crystal  symmetry  functional  result
ScCoAl  #38  r2SCAN meta-GGA  mean Bader basin volume (Sc) 11.5 Å³; mean Bader basin volume (Co) 19.6 Å³; mean Bader basin volume (Al) 15.6 Å³
MgGaAlTe₄  #82  r2SCAN+rVV10  mean Bader basin volume (Mg) 7.7 Å³; mean Bader basin volume (Ga) 18.1 Å³; mean Bader basin volume (Al) 8.5 Å³; mean Bader basin volume (Te) 47.7 Å³